{"formula": "orthorhombic Ag2O3", "sg": "#43", "case": "+1.5% uniaxial strain along [001]", "xc": "DFT (PBEsol)", "remark": "without LO-TO splitting", "ω_max(Γ) [cm-1]": 576}